a Si vacancy near the interface of pseudomorphic Si on Si0.75Ge0.25(001), 2.0 Å into the Si from interface 1, at a site bonded to 4 Si / TASK (remark: one site in one model; one charge is only metastable; a nearby site is lower; a lower state of another sort isn't counted; the same calculation in HSE06 missed its lab check) / transition level above valence band of Si0.75Ge0.25 (+2/+1) -0.33 eV / transition level above valence band of Si0.75Ge0.25 (+1/0) -0.25 eV